DFT results

compound, system, functional, remark, core-level C 1s binding-energy shift (relative to C bonded to 3 H and C in gaseous Hf(MeCp)2Me(OMe)) [eV]
α-cristobalite SiO2(101) with 4.9 Q³ silanols/nm², "C atom (in C12H15HfS; bonded to 3 H and C; one of 2 alike) of the adsorbed product of the step O-Hf(MeCp)2(OMe)* + H2S → O-Hf(MeCp)2(SH)* + MeOH (earlier: Hf(MeCp)2Me(OMe) binds at O-H and loses Me as CH4), at a coverage of 0.61/nm²", PBEsol ΔSCF on r2SCAN+rVV10 geometries, not checked against measurements; the product may have lower forms, -0.18